DFT results

1. orthorhombic PtPdS2 (Pmna): r2SCAN ρ 8.09 g/cm^3, decomposition energy (negative if stable) 2 meV atom⁻¹, cohesive energy (E_coh) 4.43 eV atom⁻¹
2. ScZrSn4 (I41md): r2SCAN ρ 7.24 g/cm^3, decomposition energy (negative if stable) 4 meV atom⁻¹, cohesive energy (E_coh) 4.24 eV atom⁻¹, density of states at the Fermi energy 0.34 per eV per atom
3. orthorhombic rubidium ferrate(VI) (Pnma): r2SCAN+U ρ 3.78 g/cm^3
4. triclinic Cs3NiO6 (P-1): r2SCAN+U ρ 4.06 g/cm^3, decomposition energy (negative if stable) 23 meV atom⁻¹
5. rhombohedral cadmium hafnate (R3c): r2SCAN ρ 8.82 g/cm^3, decomposition energy (negative if stable) 19 meV atom⁻¹, cohesive energy (E_coh) 5.96 eV atom⁻¹
6. cubic Rh2DyPr (Fm-3m): PBE ρ 9.83 g/cm^3, decomposition energy (negative if stable) 56 meV atom⁻¹, density of states at the Fermi energy 0.63 per eV per atom
7. tetragonal RuLi2H8 (I-42m): r2SCAN+rVV10 ρ 2.35 g/cm^3, cohesive energy (E_coh) 2.83 eV atom⁻¹
8. tetragonal W4TaB3 (I4/mcm), NM calculation: r2SCAN ρ 16.34 g/cm^3, cohesive energy (E_coh) 7.63 eV atom⁻¹, density of states at the Fermi energy 0.34 per eV per atom
9. Hf3Pd4Sn4 (P-43m): r2SCAN ρ 9.46 g/cm^3, decomposition energy (negative if stable) 241 meV atom⁻¹, cohesive energy (E_coh) 4.90 eV atom⁻¹, density of states at the Fermi energy 1.20 per eV per atom
10. tetragonal Os2LaCsO7 (P4/mmm): r2SCAN ρ 7.68 g/cm^3, decomposition energy (negative if stable) 71 meV atom⁻¹, cohesive energy (E_coh) 5.54 eV atom⁻¹
11. hexagonal Os3Zr5 (P63/mcm): r2SCAN ρ 11.06 g/cm^3, decomposition energy (negative if stable) 74 meV atom⁻¹, cohesive energy (E_coh) 7.00 eV atom⁻¹, density of states at the Fermi energy 0.87 per eV per atom
12. monoclinic W2VLu2Si4 (P21/c): PBE ρ 10.09 g/cm^3, cohesive energy (E_coh) 6.02 eV atom⁻¹, density of states at the Fermi energy 0.49 per eV per atom
13. trigonal CuNiSb2 (P-3m1): r2SCAN ρ 8.31 g/cm^3, decomposition energy (negative if stable) 14 meV atom⁻¹, cohesive energy (E_coh) 3.54 eV atom⁻¹, density of states at the Fermi energy 0.35 per eV per atom
14. hexagonal Mo3Se4 (P63/m): r2SCAN ρ 6.87 g/cm^3, decomposition energy (negative if stable) 174 meV atom⁻¹, cohesive energy (E_coh) 4.33 eV atom⁻¹, density of states at the Fermi energy 0.38 per eV per atom; vs lab value: Mo3Se4 (rhombohedral Chevrel phase, R-3): density 6.81 g/cm³
15. trigonal AlMn2RbO6 (P-31m): r2SCAN+rVV10 ρ 3.79 g/cm^3, decomposition energy (negative if stable) 14 meV atom⁻¹, cohesive energy (E_coh) 5.29 eV atom⁻¹
16. orthorhombic Au3LiNa4O4 (Pmn21): r2SCAN ρ 6.36 g/cm^3, cohesive energy (E_coh) 3.41 eV atom⁻¹
17. orthorhombic MnCu2SiSe4 (Pmn21): r2SCAN ρ 5.03 g/cm^3, decomposition energy (negative if stable) 3 meV atom⁻¹, cohesive energy (E_coh) 3.74 eV atom⁻¹
18. Sc2CF2 (P-3m1): r2SCAN ρ 3.70 g/cm^3, decomposition energy (negative if stable) -63 meV atom⁻¹, cohesive energy (E_coh) 6.18 eV atom⁻¹
19. K2Te (Fm-3m): PBE ρ 2.45 g/cm^3, decomposition energy (negative if stable) -171 meV atom⁻¹, cohesive energy (E_coh) 2.42 eV atom⁻¹; vs lab value: density 2.52 g/cm³ (fluorite, pycnometric), cohesive energy 2.52 eV per atom (heats of formation)
20. tetragonal Fe2Ce3O9 (P4/mmm): r2SCAN ρ 5.89 g/cm^3, decomposition energy (negative if stable) 52 meV atom⁻¹, cohesive energy (E_coh) 6.28 eV atom⁻¹
21. orthorhombic CrCoO3 (Pnma): r2SCAN+U ρ 5.59 g/cm^3, decomposition energy (negative if stable) 136 meV atom⁻¹, density of states at the Fermi energy 0.28 per eV per atom
22. pseudobrookite-type ferrous dititanate: r2SCAN ρ 4.20 g/cm^3, decomposition energy (negative if stable) 17 meV atom⁻¹, cohesive energy (E_coh) 6.37 eV atom⁻¹
23. PbNb(BF4)F6 (P1): r2SCAN+rVV10 ρ 4.65 g/cm^3, decomposition energy (negative if stable) 24 meV atom⁻¹, cohesive energy (E_coh) 5.05 eV atom⁻¹
24. orthorhombic Ta2ScB2O (Cmmm): PBE ρ 10.63 g/cm^3, decomposition energy (negative if stable) 251 meV atom⁻¹, cohesive energy (E_coh) 7.28 eV atom⁻¹, density of states at the Fermi energy 0.50 per eV per atom